First-principles data

Crystal; Space group; Theory; Alloy formation enthalpy from the P6/mmm parent compounds MoPt2 and WPt2 [meV/atom]
hexagonal MoWPt4; P6/mmm; RPA@r2SCAN; 7.568